Simulation summary

PBEsol predicts that the band of the O-H stretch of hydrogen-bonded OH bonded to Si (3 modes per cell) at the reacting site before the step O-H* + HfCl4 → O-HfCl3* + HCl on β-Si3N4(0001) with 6.0 OH and 6.0 NH per nm² (1.5 nm² cell) has an average length of the stretching bonds of 0.995 Å.
r2SCAN+rVV10 gives the band of the Hf-O stretch of OH bonded to Hf (mixed with the torsion of OH bonded to Hf; one mode per cell) at the reacting site before the step O-H* + GaEt3 → O-GaEt2* + C2H6 on hydroxylated m-HfO₂(-111) surface (OH coverage: 2.3 nm⁻² terminal, 2.3 nm⁻² bridging) (in-plane cell area of 1.3 nm²) an average length of the stretching bonds of 2.037 Å, a Cartesian force constant of the bonded pair projected onto the bond axis of 12.6 eV/Å² and a contribution of the assigned motion to the band of 75 %.
PBEsol predicts that the band of the Hf-O stretch of OH bonded to Hf (mixed with the bend of OH bonded to Hf; one mode per cell) at the reacting site before the step O-HfCl(OH)2* + H2O → O-Hf(OH)3* + HCl (earlier: HfCl4 binds at O-H and loses Cl as HCl, then H2O replaces the grafted group's Cl with OH, releasing HCl (twice)) on alpha-cristobalite SiO₂ (101) surface carrying 4.9 × 10¹⁴ single silanols/cm² (in-plane cell area of 1.6 nm²) has an average length of the stretching bonds of 1.976 Å.
PBEsol predicts that the band of the O-H stretch of weakly hydrogen-bonded OH bonded to two Zn (one mode per cell) at the reacting site after the step O-H* + O-MoO2Cl* → (O)2MoO2* + HCl (earlier: MoO2Cl2 binds at O-H and loses Cl as HCl) on amorphous InGaZnO4 with 6.9 OH per nm² (1.2 nm² cell) (remark: one small patch, and a learned potential made the glass; the product may have lower forms) has an average length of the stretching bonds of 0.975 Å.
r2SCAN+rVV10 gives the band of the Mo-O stretch of O bonded to Cu and Mo (one mode per cell) at the reacting site after the step MoO2Cl2 → MoO2Cl* + Cl* on pristine Cu(100) (in-plane cell area of 1.0 nm²) (remark: the product may have lower forms) an average length of the stretching bonds of 1.739 Å and a Cartesian force constant of the bonded pair projected onto the bond axis of 34.7 eV/Å².
r2SCAN+rVV10 predicts that the band of the N-H stretch of NH bonded to Al and Hf (one mode per cell) at the reacting site after the step N-H* + N-Hf(NH2)3* → (N)2Hf(NH2)2* + NH3 (earlier: HfCl4 binds at N-H and loses Cl as HCl, then NH3 replaces the grafted group's Cl with NH2, releasing HCl (three times)) on AlN(10-10) passivated with one NH₂ group on every outermost Al and one H atom on every outermost N (in-plane cell area of 0.9 nm²) (remark: the product may have lower forms) has an average length of the stretching bonds of 1.012 Å and a Cartesian force constant of the bonded pair projected onto the bond axis of 42.4 eV/Å².
PBEsol predicts that the band of the Ge-H stretch of GeH bonded to three Ge (the higher in wavenumber of 2 such; 2 modes per cell) at the reacting site after the step Ge-H* + SiMe3(NMe2) → Ge-SiMe3* + HNMe2 on H-terminated Ge(111) (one H per surface Ge atom) (in-plane cell area of 1.2 nm²) (remark: the product may have lower forms) has an average length of the stretching bonds of 1.552 Å.
r2SCAN+rVV10 gives the band of the C-C stretch of CH bonded to two C and Pt (mixed with the bend of CH bonded to two C and Pt; the higher in wavenumber of 2 such; one mode per cell) at the reacting site after the step Pt(MeCp)Me3 → C9H15Pt* + H* (Pt(MeCp)Me3 dissociates at a C-H bond of the ring's methyl) on iridium(111) carrying a quarter monolayer of oxygen in fcc hollows, (2×2) (in-plane cell area of 1.0 nm²) (remark: the product may have lower forms) an average length of the stretching bonds of 1.401 Å, a Cartesian force constant of the bonded pair projected onto the bond axis of 31.5 eV/Å² and a contribution of the assigned motion to the band of 55 %.
PBEsol gives the band of the C-C stretch of CH bonded to two C and two Ru (mixed with the bend of CH bonded to two C and Ru; the higher in wavenumber of 2 such; one mode per cell) at the reacting site after the step RuCp2 → C10H9Ru* + H* (RuCp2 dissociates at a C-H bond of a ring) on pristine Ru(0001) (in-plane cell area of 1.0 nm²) (remark: the product may have lower forms) an average length of the stretching bonds of 1.508 Å.
PBEsol gives the band of the O-H stretch of weakly hydrogen-bonded OH bonded to Si (6 modes per cell) at the reacting site after the step O-H* + MoO2Cl2 → O-MoO2Cl* + HCl on 4H-SiC(0001), with one OH on each top Si atom (1.0 nm² cell) (remark: an idealized termination; the product may have lower forms) an average length of the stretching bonds of 0.984 Å.
r2SCAN+rVV10 gives the band of the antisymmetric C-H stretch of CH3 bonded to Si (6 modes per cell) at the reacting site before the step SiMe3* → SiMe2* + Me* (earlier: SiMe3(NMe2) dissociates at its bond to NMe2) on bare Al(111) (1.1 nm² cell) an average length of the stretching bonds of 1.095 Å and a Cartesian force constant of the bonded pair projected onto the bond axis of 29.8 eV/Å².
r2SCAN+rVV10 gives the band of the symmetric Mo-C stretch of CH3 bonded to three Mo (mixed with the rock of CH3 bonded to three Mo; one mode per cell) at the reacting site after the step GaMe3 → GaMe2* + Me* on bare Mo(110) (1.1 nm² cell) (remark: the product may have lower forms) an average length of the stretching bonds of 2.360 Å, a Cartesian force constant of the bonded pair projected onto the bond axis of 3.4 eV/Å² and a contribution of the assigned motion to the band of 77 %.
PBEsol gives the band of the Ge-Si stretch of SiH3 bonded to Ge (one mode per cell) at the reacting site after the step SiH4(g) → SiH3* + H* (at two bonded surface atoms (bare Ge and bare Ge)) on Si(110) slab with H atoms on the remaining surface sites (in-plane cell area of 1.3 nm²) (remark: the product may have lower forms) an average length of the stretching bonds of 2.386 Å.
PBEsol gives the band of the antisymmetric C-H stretch of CH3 bonded to O (2 modes per cell) at the reacting site before the step OMe* → O* + CH3* (earlier: OMe is adsorbed alone) on bare Rh(111) (1.0 nm² cell) an average length of the stretching bonds of 1.103 Å.
rev-vdW-DF2 predicts that the band of the Al-O stretch of OH bonded to two Al and Hf (one mode per cell) at the reacting site before the step O-HfCl3* + H2O → O-HfCl2(OH)* + HCl (earlier: HfCl4 binds at O-H and loses Cl as HCl) on α-Al₂O₃(0001) (hydroxylated, bridging OH: 15.3 nm⁻²) (in-plane cell area of 1.4 nm²) has an average length of the stretching bonds of 1.870 Å.